| crystal | case | method | remark | ⁷¹Ga C_Q [MHz] |
|---|---|---|---|---|
| a-InGaZnO$_4$ (low density, 5.24 g/cc) | Ga atom (bonded to 4 O; 3.94 Å from the defect) at interstitial H (charge -1; as a hydroxyl; nearest metals Zn at 2.4 Å, Zn at 2.4 Å, Ga at 2.7 Å, In at 3.0 Å and Zn at 3.4 Å) | HSE06 on r²SCAN geometries | such values missed their lab check; a learned potential made the glass; metals trap two of the electrons, and in HSE06 such forms are almost never as stable as charge +1; includes a lasting rearrangement of the glass; the sign means little, as η is near 1 | -20.4 |